Simulation summary

Task: estimate the ωB97M-V/SMD//B3LYP-D4 with 12 explicit outer waters result for the dication [In(C2H4NO2)(H2O)4]²⁺ in water (octahedral, singlet, ligand bound by 1 O on N and 1 carbonyl O, protonated at amide N; ligand, in any protonation state: acetohydroxamate).
Answer: total IAO charge on the outer water molecules 0.65 e

Task: estimate the ωB97M-V/SMD//B3LYP-D4 with 12 explicit outer waters result for the uncharged aqueous species [Ta(C6H4O2)(OH)3(H2O)] (octahedral, singlet, ligand bound by 2 phenolic O; ligand, in any protonation state: catecholate).
Answer: total IAO charge on the outer water molecules 0.11 e